Simulation summary

Compound	Symmetry	Case	Method	Remark	Result
Y8Bi2Te3S3	C2/m	-	WC	doubtful: it includes the strain energy of another functional's geometry	mixing enthalpy with respect to Cmmm Y4BiTe3 and Cmmm Y4BiS3 68.43 meV atom⁻¹
YbNi4P2	P42/mnm	neutral antisite nickel on the phosphorus sublattice, 28-atom supercell	PBEsol	-	DOS within ~0.4 eV of E_F 1.770 states/eV per atom
ordered Cd0.25Zn0.75Te	Pmm2	-	r2SCAN	-	hole effective mass (harmonic mean over directions) 0.226 m₀
RhAsP	P21/c	-	r2SCAN	-	min. internuclear distance 2.325 Å
Sc2Rh4Pt2B	I4/mmm	chlorine substitutional on boron, 1 of 4 replaced	TM	doubtful: it includes the strain energy of another functional's geometry	substitution energy 4.95 eV
VW4Si3	I4/mcm	(101)-oriented surface, 10.7 Å slab	rev-vdW-DF2	-	DOS within ~0.2 eV of E_F 0.736 states/eV per atom
Zr2Ag3PdSn2	Pn-3m	-	mBEEF	doubtful: the cell and its end members may not have kept one structure	mixing enthalpy with respect to Fm-3m ZrPd2Sn and Fm-3m ZrAg2Sn -8.208 meV atom⁻¹
RhPS	P213	-	HSE06	-	theoretical band gap 2.30 eV
AlInGa4SeS5	Cm	-	HSE06+D3	-	mean nearest-neighbour (NN) distance of indium for a coordination number of 4 2.552 Å; mean nearest-neighbour (NN) distance of aluminum for a coordination number of 4 2.398 Å
LaPdNi3B	P6/mmm	neutral lanthanum monovacancy (18-fold site), pure-element reservoirs, 36-atom supercell	HSE06	doubtful: it includes the strain energy of another functional's geometry	formation enthalpy 2.63 eV
Pb7SnS6Se2	P-1	-	r2SCAN+rVV10	-	theoretical largest energy gap near the Fermi level 0.385 eV; theoretical energy separation between the highest filled and lowest empty states 0.385 eV
HgZn4STe4	Imm2	(100) surface, 4.3 Å film	PBEsol	-	electron affinity 3.33 eV
ordered Zr0.5Ti0.5As	P-3m1	(11-20)-oriented surface, 5.5 Å slab	SG4	doubtful: it includes the strain energy of another functional's geometry	surface energy 1.68 J m⁻²
NaLi2Sb	Fm-3m	neutral antisite sodium on the lithium sublattice, pure-element reservoirs, 32-atom supercell	HSE06	doubtful: it includes the strain energy of another functional's geometry	formation enthalpy 0.61 eV
Rh5Pt2	I4/mmm	-	HSE06	-	DOS within ~0.2 eV of E_F 0.947 states/eV per atom
Sc6WSb2	P31m	yttrium substitutional on scandium (11-fold site), 1 of 18 replaced	rev-vdW-DF2	doubtful: it includes the strain energy of another functional's geometry	substitution energy -0.20 eV
IrAgCu2Al4	P3m1	neutral silver monovacancy, pure-element reservoirs, 32-atom supercell	HSE06	doubtful: it includes the strain energy of another functional's geometry	formation enthalpy 0.12 eV
ordered InAs0.25Sb0.75	C2/m	(010)-oriented surface, 6.2 Å slab	HSE06	doubtful	DOS within ~0.2 eV of E_F 0.455 states/eV per atom
La3Pd2Au3	Cmcm	-	PET-OMAD-S (machine-learned potential)	without LO-TO splitting	ω_max(Γ) 147 1/cm
VNb2TaO8	Imm2	(010)-oriented surface, 6.8 Å slab	r2SCAN	not the ground state	mean nearest-neighbour (NN) spacing 1.930 Å; film thickness (nucleus to nucleus) 6.280 Å; min. internuclear distance 1.850 Å
RhCoNiAl3	P3m1	-	MACE-MPA-0 (machine-learned potential)	-	formation energy per atom -0.76 eV/atom
Rb2NaRhBr6	P-3m1	-	PBEsol	-	formation energy per atom -1.34 eV/atom
BaPt2As2	I4/mmm	neutral barium monovacancy, pure-element reservoirs, 25-atom supercell	PET-MAD-S 1.6 (machine-learned potential)	-	formation enthalpy 4.29 eV
ordered Ta0.5Nb0.5W	F-43m	lead substitutional on niobium, 1 of 8 replaced	vdW-DF-cx	doubtful: it includes the strain energy of another functional's geometry	substitution energy 2.90 eV